Computed values

La8AsTe4S3 (R-3m) by r²SCAN+rVV10 => states at the Fermi level 0.37 per eV per atom
Mg4YBa3 (P4/mmm) by r2SCAN => states at the Fermi level 0.70 per eV per atom